Calculated properties

B3LYP-D4/C-PCM gives silicon oxidation by aqueous H2O2 in the cluster approximation (Si-Si bond of Si(SiH3)(OH)2-SiH3) (2 further explicit waters, etchant at 1 mol/L, multistep oxidation) (remark: this method missed its lab check) a ΔG(lower → upper point) at T = 25 °C using the barrier-determining pair from ωB97M-V of 72.2 kJ mol⁻¹.
B3LYP-D4/C-PCM gives H3PO4-mediated Si–N bond cleavage in the Si(OH)3-NHSi(NH2)3 cluster model of SiN_x in water (3 further explicit waters, etchant at 1 mol/L, associative path) (remark: this method missed its lab check; ωB97M-V's Si-N barriers are far below those from measured etch rates) a ΔG(lower → upper point) at T = 25 °C using the barrier-determining pair from ωB97M-V of 66.4 kJ mol⁻¹.
B3LYP-D4/C-PCM gives the aqueous Si(SiH3)3-H + H2O reaction (Si-H cleavage, Si cluster model) (4 further explicit waters, in pure water, associative path) (remark: this method missed its lab check) a ΔG(lower → upper point) at T = 25 °C using the barrier-determining pair from ωB97M-V of 145.4 kJ mol⁻¹.
B3LYP-D4/C-PCM predicts that the aqueous cleavage of the Si-O bond of Si(CH3)(OH)2-OSiH3 (a cluster model of a low-k organosilicate) by F⁻ (no further explicit waters, etchant at 1 mol/L, associative path) (remark: this method missed its lab check; with so few waters the barrier may be far off) has a ΔG(lower → upper point) at T = 25 °C using the barrier-determining pair from ωB97M-V of 52.8 kJ mol⁻¹.
B3LYP-D4/C-PCM gives the aqueous cleavage of the Si-H bond of Si(OH)3-H by water (helped by NH3) (3 further explicit waters, etchant at 1 mol/L, associative path) (remark: this method missed its lab check) a ΔG(lower → upper point) at T = 25 °C using the barrier-determining pair from ωB97M-V of 87.4 kJ mol⁻¹.
B3LYP-D4/C-PCM gives the aqueous cleavage of the Si-Si bond of Si(SiH3)3-SiH3 (a cluster model of silicon) by water (helped by H3PO4) (3 further explicit waters, etchant at 1 mol/L, associative path) (remark: this method missed its lab check) a ΔG(lower → upper point) at T = 25 °C using the barrier-determining pair from ωB97M-V of 191.1 kJ mol⁻¹.
B3LYP-D4/C-PCM predicts that the aqueous cleavage of the Si-N bond of Si(OH)3-NHSiH3 (a cluster model of silicon nitride) by HF (1 further explicit water, etchant at 1 mol/L, associative path) (remark: this method missed its lab check; ωB97M-V's Si-N barriers are far below those from measured etch rates) has a ΔG(lower → upper point) at T = 25 °C using the barrier-determining pair from ωB97M-V of 67.9 kJ mol⁻¹.
B3LYP-D4/C-PCM gives H3PO4-mediated Si–N bond cleavage in the Si(NH2)3-NH2 cluster model of SiN_x in water (no further explicit waters, etchant at 1 mol/L, associative path) (remark: this method missed its lab check; ωB97M-V's Si-N barriers are far below those from measured etch rates) a ΔG(lower → upper point) at T = 25 °C using the barrier-determining pair from ωB97M-V of 28.2 kJ mol⁻¹.
B3LYP-D4/C-PCM gives neutral hydrolysis in water of the Si–C linkage in SiF3–CH2OH (cluster model of a low-k film as made or after plasma exposure) (3 further explicit waters, in pure water, associative path) (remark: this method missed its lab check) a ΔG(lower → upper point) at T = 25 °C using the barrier-determining pair from ωB97M-V of 138.6 kJ mol⁻¹.
B3LYP-D4/C-PCM gives the aqueous oxidation of the Ge-Ge bond of GeH3-GeH3 (a cluster model of germanium) by H2O2 with NH3 (3 further explicit waters, etchant at 1 mol/L, its parts already together, one-step oxidation) (remark: this method missed its lab check; ωB97M-V's barriers for Ge and SiGe are far above those from measured etch rates) a ΔG(lower → upper point) at T = 25 °C using the barrier-determining pair from ωB97M-V of 132.1 kJ mol⁻¹.
B3LYP-D4/C-PCM predicts that the aqueous reaction of water with the Nb2O5 model cluster NbO(OH)2-ONbO(OH)2 that breaks the Nb–O bond (3 further explicit waters, in pure water, hydrolysis) (remark: this method missed its lab check; the metal has fewer neighbors than in many solids, so may react far more easily than its film; the metal may hold too few waters; ωB97M-V's barriers on metals are below measured ones; forms with a further bridge, which can be much lower, were left out) has a ΔG(lower → upper point) at T = 25 °C using the barrier-determining pair from ωB97M-V of 37.6 kJ mol⁻¹.
B3LYP-D4/C-PCM predicts that the Si–C bond-breaking reaction between H2O and the organosilicate low-k model compound Si(CH3)(OH)2-CH3 in the aqueous phase (3 further explicit waters, in pure water, dissociative path) (remark: this method missed its lab check) has a ΔG(lower → upper point) at T = 25 °C using the barrier-determining pair from ωB97M-V of 192.8 kJ mol⁻¹.